{"formula": "ordered Sr0.5Ca0.5O", "sg": "I41/amd", "xc": "PBEsol", "elastic constant C33 [GPa]": 208.6, "elastic constant C44 [GPa]": 63.21, "Poisson's ratio (Hill average)": 0.233, "longitudinal speed of sound in a polycrystal [km/s]": 6.644, "transverse speed of sound in a polycrystal [km/s]": 3.921, "elastic Debye temperature [K]": 522.1}
{"formula": "HfZrSi", "sg": "P4/nmm", "xc": "PBEsol", "elastic constant C33 [GPa]": 308.2, "elastic constant C44 [GPa]": 76.82, "Poisson's ratio (Hill average)": 0.282}
{"formula": "potassium zinc antimonide (K4ZnSb2)", "sg": "R-3m", "xc": "vdW-DF-cx", "elastic constant C33 [GPa]": 35.11, "elastic constant C44 [GPa]": 2.25, "Poisson's ratio (Hill average)": 0.330, "longitudinal speed of sound in a polycrystal [km/s]": 2.895, "transverse speed of sound in a polycrystal [km/s]": 1.458, "elastic Debye temperature [K]": 139.9}
{"formula": "zirconium titanium nitride (ZrTi5N6)", "sg": "P-3m1", "xc": "PBEsol", "elastic constant C33 [GPa]": 510.0, "elastic constant C44 [GPa]": 222.8, "Poisson's ratio (Hill average)": 0.228, "longitudinal speed of sound in a polycrystal [km/s]": 9.645, "transverse speed of sound in a polycrystal [km/s]": 5.724, "elastic Debye temperature [K]": 884.9}